Computed values

| Formula | Space group | Functional | Remark | Result |
|---|---|---|---|---|
| Ni4Cu3Zn | No. 139 | LAK | doubtful: the average over energy may be far from the value at the Fermi level itself, and can even change the other way | near-Fermi-level density of states (DOS, window half-width ≈ 0.2 eV) 1.179 states/eV per atom |
| Ta2NbMo5 | I4/mmm | HSE06 | - | c33 456.3 GPa; c44 77.29 GPa; Voigt-Reuss-Hill Poisson ratio ν_VRH 0.327; v_L (polycrystal) 5.711 km/s; transverse wave speed c_T in a polycrystalline solid 2.896 km/s; elastic Debye temperature θ_D 382.0 K |